First-principles data

Calculations on BaZn2(AsO4)2 (R-3) with r2SCAN yield a crystal density of 5.32 g cm⁻³, an energy relative to competing phases of 13 meV atom⁻¹ and an atomization energy per atom of 4.45 eV per atom.
With r2SCAN+rVV10, we obtain for Bi2CaNa6O10Sr (C2) a crystal density of 5.29 g cm⁻³, an energy relative to competing phases of 8 meV atom⁻¹ and an atomization energy per atom of 4.11 eV per atom.
Calculations on Na3YI2Br4 (P21/c) with r2SCAN yield a crystal density of 3.75 g cm⁻³, an energy relative to competing phases of 19 meV atom⁻¹ and an atomization energy per atom of 3.32 eV per atom.
With r2SCAN, we obtain for Ge4O18Si5 (C2) a crystal density of 3.40 g cm⁻³, an energy relative to competing phases of 37 meV atom⁻¹ and an atomization energy per atom of 5.78 eV per atom.
Calculations on Ni4SnZn3 (Pmmn) with r2SCAN yield a crystal density of 9.10 g cm⁻³, an energy relative to competing phases of 51 meV atom⁻¹, an atomization energy per atom of 3.48 eV per atom and a DOS(EF) of 0.48 per eV per atom.
Calculations on AgCl15Mn16O48 (Pm) with HSE06+D3 yield a crystal density of 2.73 g cm⁻³.
With PBEsol, we obtain for Pd6SnY (Fm-3m) a crystal density of 10.88 g cm⁻³ and a DOS(EF) of 0.25 per eV per atom.
Calculations on ReTcTe4 (P-1) with vdW-DF-cx yield a crystal density of 8.85 g cm⁻³ and an energy relative to competing phases of 14 meV atom⁻¹.
Calculations on B9C3N8 (R-3m) with r2SCAN yield a crystal density of 2.15 g cm⁻³, an energy relative to competing phases of 52 meV atom⁻¹ and an atomization energy per atom of 6.90 eV per atom.
Calculations on Ag7(SeO4)4 (Pm) with r2SCAN yield a crystal density of 5.59 g cm⁻³, an energy relative to competing phases of 24 meV atom⁻¹, an atomization energy per atom of 3.31 eV per atom and a DOS(EF) of 0.17 per eV per atom.
Calculations on AsFO2 (Cc) with r2SCAN+rVV10 yield a crystal density of 5.00 g cm⁻³, an energy relative to competing phases of 169 meV atom⁻¹ and an atomization energy per atom of 3.83 eV per atom.
With r2SCAN+rVV10, we obtain for Au2MgS4Si (I-42m) a crystal density of 5.68 g cm⁻³, an energy relative to competing phases of 189 meV atom⁻¹ and an atomization energy per atom of 3.88 eV per atom.
With r2SCAN+rVV10, we obtain for Bi4Rb3Se8Tl (R-3m) a crystal density of 6.42 g cm⁻³, an energy relative to competing phases of 1 meV atom⁻¹ and an atomization energy per atom of 3.09 eV per atom.
With MS2, we obtain for BNiPr (P4/nmm) a crystal density of 6.72 g cm⁻³ and a DOS(EF) of 0.54 per eV per atom.
Calculations on CuSiTi (Pnma) with r2SCAN yield a crystal density of 5.68 g cm⁻³, an energy relative to competing phases of -39 meV atom⁻¹, an atomization energy per atom of 4.99 eV per atom and a DOS(EF) of 0.56 per eV per atom.
Calculations on SrSc2AsS2 (P-3m1) with r2SCAN yield a crystal density of 4.08 g cm⁻³, an energy relative to competing phases of 43 meV atom⁻¹, an atomization energy per atom of 5.14 eV per atom and a DOS(EF) of 0.25 per eV per atom.